Calculated properties

GaNi₄B (space group Immm)
functional: r²SCAN
heat of formation: -0.27 eV/atom

TaTiP (space group Pnma)
functional: r²SCAN
unscreened intraband plasma energy: 3.13 eV
minimum unscreened plasma energy over polarizations: 2.81 eV
lowest plasmon energy ħω_pl: 21.00 eV
total solar absorptance of an opaque surface: 43 %
daylight transmittance of a 10 nm film: 19 %
hyperbolic bandwidth: 0.00 eV